Q: What does r2SCAN+rVV10 give for Mo(C6H6)2 adsorbed on clean (0001) surface of cobalt (0.84 nm² supercell) (remark: crowded by its periodic images; the adsorbed molecule has a nearly broken bond)?
A: The shortest Mo–Co distance between the molecule and the surface (Mo in the molecule, Co in the surface) is 2.51 Å, the shortest C–Co distance between the molecule and the surface (C in the molecule, Co in the surface) is 2.03 Å, the maximum Mo-C bond elongation upon adsorption is 135 % and the net QTAIM (Bader) charge of the adsorbed species is -0.40 e.